First-principles data

Crystal & System & Theory & Harmonic average of the effective mass of holes over crystal directions [m₀] & Strain energy E$_{s}$ [meV per atom] & Average in-plane stress (tensile positive) [GPa] \\
\hline
rock-salt sodium bromide & -3.6% isotropic strain within the (001) plane & LAK & 0.984 & 17.45 & -3.441 \\